Calculated properties

We ran PET-MAD-S 1.6 (machine-learned potential) on SrCu₂PbSb₂ in P3̄m1 and found that its VRH shear modulus G is 30.88 GPa, its isotropic Young's modulus in the Voigt–Reuss–Hill (VRH) scheme is 77.15 GPa, its second-order elastic constant C11 is 110.0 GPa, its second-order elastic constant C12 is 43.08 GPa, its second-order elastic constant C13 is 26.88 GPa and its second-order elastic constant C33 is 67.05 GPa.
We ran SevenNet-0 (machine-learned potential) on Sc₂NbSbO₈ in Cmmm and found that its VRH shear modulus G is 79.67 GPa, its isotropic Young's modulus in the Voigt–Reuss–Hill (VRH) scheme is 207.1 GPa, its polycrystalline Poisson's ratio ν (Hill average) is 0.300, its polycrystalline longitudinal sound velocity is 7.580 km s⁻¹, its polycrystalline transverse sound velocity is 4.052 km s⁻¹ and its θ_D from the mean sound velocity is 583.2 K.
We ran MACE-MPA-0 (machine-learned potential) on ZrAu6Al in P4/mmm and found that its VRH shear modulus G is 14.08 GPa, its isotropic Young's modulus in the Voigt–Reuss–Hill (VRH) scheme is 40.73 GPa, its second-order elastic constant C11 is 139.4 GPa, its second-order elastic constant C12 is 117.8 GPa, its second-order elastic constant C13 is 122.5 GPa and its second-order elastic constant C33 is 145.9 GPa.
We ran PET-MAD-S 1.6 (machine-learned potential) on Sn2Ge11Si in R3m and found that its VRH shear modulus G is 30.64 GPa, its isotropic Young's modulus in the Voigt–Reuss–Hill (VRH) scheme is 77.93 GPa, its second-order elastic constant C11 is 98.80 GPa, its second-order elastic constant C12 is 34.74 GPa, its second-order elastic constant C13 is 32.85 GPa and its second-order elastic constant C33 is 114.8 GPa.
When Sr₂Bi₂O₇ in C2/m is calculated with PET-OMat-S (machine-learned potential), the VRH shear modulus G is 18.42 GPa, the isotropic Young's modulus in the Voigt–Reuss–Hill (VRH) scheme is 50.21 GPa, the polycrystalline Poisson's ratio ν (Hill average) is 0.363, the polycrystalline longitudinal sound velocity is 4.038 km s⁻¹, the polycrystalline transverse sound velocity is 1.872 km s⁻¹ and the θ_D from the mean sound velocity is 230.3 K.
When Ta6PtAl in Pm-3 (on the lattice of V6PtAl) is calculated with MACE-MPA-0 (machine-learned potential), the VRH shear modulus G is 161.7 GPa, the isotropic Young's modulus in the Voigt–Reuss–Hill (VRH) scheme is 433.6 GPa, the second-order elastic constant C11 is 781.5 GPa, the second-order elastic constant C12 is 290.5 GPa, the second-order elastic constant C44 is 121.5 GPa and the polycrystalline Poisson's ratio ν (Hill average) is 0.341.
When C10H8BrNO2S in P-1 is calculated with SevenNet-0+D3(BJ) (machine-learned potential) (remark: doubtful: it relaxed to a cell whose proportions differ from the given one's by over 8%), the VRH shear modulus G is 4.65 GPa, the isotropic Young's modulus in the Voigt–Reuss–Hill (VRH) scheme is 11.98 GPa and the polycrystalline Poisson's ratio ν (Hill average) is 0.287.
When CuRuTi₂ in P4/mmm is calculated with PET-OMat-S (machine-learned potential), the VRH shear modulus G is 69.94 GPa, the isotropic Young's modulus in the Voigt–Reuss–Hill (VRH) scheme is 182.6 GPa, the second-order elastic constant C11 is 265.2 GPa, the second-order elastic constant C12 is 108.5 GPa, the second-order elastic constant C13 is 116.1 GPa and the second-order elastic constant C33 is 202.3 GPa.